Simulation summary

According to HSE06 on r2SCAN geometries, shear displacement of 1/6[11-2] across the (111) slip plane in AlP (F-43m) (glide-set plane) (remark: not checked against measurements) has a unstable stacking fault energy (relaxed only along the normal) of 1481 mJ/m² and a fault energy after the whole slip (relaxed only along the normal) of 18.0 mJ/m². According to PBEsol, randomly distributed O interstitials in NiSi2 (Fm-3m) (defect-to-lattice-site ratio 2.9:100) has a density of 4.79 g/cm³ and a volume change from the perfect crystal with as many sites (uncertain by 0.5 points or more) of 2.9 %. According to B2GP-PLYP-D3(BJ)//ωB97X-D3(BJ), the gas-phase reaction e + RuHCl2 → RuHCl + Cl⁺ + 2e (remark: not checked against measurements; a ground state's spin is unsure) has a thermochemical threshold energy at 0 K of 16.73 eV. According to PBEsol ΔSCF on r2SCAN+rVV10 geometries, an N atom (in C2H6N; bonded to 2 C, and to C of the surface) of reacted Sn(NMe2)4 (split into C4H12N2Sn (with no bond to the surface), C2H6N (on Si) and C3H9N (with CH3 from the slab, with no bond to the surface)) on α-cristobalite SiO2(101) with 2.4 OSiMe3 and 2.4 OH per nm² (coverage 0.61 per nm²) (remark: its lab check passed, but had no case like this; one of several forms of this termination; other products may be lower) has a core-level N 1s binding energy (from the vacuum level of the adsorbate-free surface, calibrated to one measured line) of 404.55 eV. According to r2SCAN-D4//ωB97X-D3(BJ), the unimolecular gas-phase decomposition of FeCl(CO)2 to FeCl(CO) + CO (remark: not checked against measurements; a ground state's spin is unsure) has a bond dissociation energy at 0 K of 1.06 eV. According to scalar-relativistic LDA, an isolated pair of neutral Be and Bi atoms (lowest electronic state found, relative to the separate atoms) (remark: not checked against measurements; lacks spin-orbit coupling, which matters here) has an interaction energy (1.4 Å apart) of 10.00 eV, an interaction energy (1.5 Å apart) of 6.173 eV, an interaction energy (1.6 Å apart) of 3.404 eV, an interaction energy (1.8 Å apart) of 0.192 eV, an interaction energy (2 Å apart) of -1.152 eV and an interaction energy (2.2 Å apart) of -1.519 eV. At the LAK ΔSCF on r2SCAN geometries level, an added O atom (bonded to 1 Al at 1.87 Å and 2 Ti at 1.88 to 2.10 Å; 2.1 Å into the amorphous Al2O3 from the electrode's outer plane) at interstitial O (2.1 Å into the amorphous Al2O3 from the electrode's outer plane) in a stack of amorphous Al2O3 between TiN(001) electrodes with 5.2 more O per nm² (remark: atoms' shifts narrowly missed their lab check; one small model of the interface; the stack has a lower, rebuilt form; includes a wider rearrangement of the stack; atoms move off their sites; the oxide's binding energies are probably too high) shows a core-level O 1s binding energy (from the Fermi level, calibrated to one measured line) of 530.89 eV. At the PBEsol level, a W dopant on an Al site in Al3Ti (I4/mmm) (4d Wyckoff site of Al, TiAl3 structure type, Pearson symbol tI8) (remark: not checked against measurements) shows a formation energy relative to that of W's most stable site (extreme Al-rich limit, where a native defect costs no energy) of 2.94 eV, a formation energy relative to that of W's most stable site (extreme Ti-rich limit, where a native defect costs no energy) of 0.45 eV and a formation energy relative to that of W's most stable site (chemical potentials midway between their two extremes) of 1.69 eV. At the RPBE//r2SCAN+rVV10 level, the reaction 1/2 Cl2(g) → Cl(surface) on Ag(111) surface carrying 10.4 adsorbed chlorine atoms per nm², with no termination before adsorption (in-plane supercell area: 0.86 nm2) (remark: r2SCAN+rVV10 missed its lab check; a rebuilt layer, which a real surface needn't reach) shows a mean reaction energy (from zero up to this coverage) of -0.94 eV and a mean reaction energy (from 7.0 per nm² up to this coverage) of -0.76 eV. At the PBEsol level, the step along [001] on the (110) surface of RuAl (Pm-3m) (unreconstructed, one layer high, from the vicinal (430) surface with terraces 14.7 Å wide, second lowest-energy edge termination in PBEsol at midway chemical potentials, whose least coordinated atom is Ru with 8 neighbours, with 0.5 fewer Al atoms per period than the crystal and its terraces would have, for the Al atom with 13 neighbours within 3.09 Å) shows an outward displacement from the bulk site (normal to the vicinal surface) of -0.15 Å and a mean change in its bond lengths from the bulk of -1.7 %. At the transition-state theory on rev-vdW-DF2//r2SCAN+rVV10 level, the reaction Mo(CO)6 → Mo(CO)5* + CO* at a full inhibitor layer of hexanethiol (bound by HexSH → C6H13S* + ½ H2; 6.1 per nm²) on bare W(110) (1.48 nm² cell, gas at 10 Pa) (remark: not checked against measurements; from a constrained structure, not a true saddle; other bonds change too; the inhibitors move aside, over an unknown barrier; the top may be a constrained point on the way into the layer; with estimated vibrations) shows a log10 of the rate constant of the reaction from the adsorbed state in s⁻¹ (250 °C) of -20.2. At the r2SCAN+rVV10 level, the reaction Si-N + H2O → Si-OH + H-N of one molecule with one Si-N bond in amorphous SiBCN with 8% H (modelled as Si28B24N54C8H10) (at one 1.84 Å bond picked for a low transition state, with the attacked Si bonded to 4 N, and the leaving N to 3 Si at angles of 108° and 129° to the bond) (remark: barely checked against measurements; the glass is a bond-switching model; this glass's gap and easiest reactions may be those of defects; probably about 0.2 eV too low, to judge by coupled cluster on molecules) shows a transition-state energy (relative to the free gas and the empty glass) of -0.34 eV and an activation barrier (from the molecule's lowest state beside the bond) of 0.59 eV.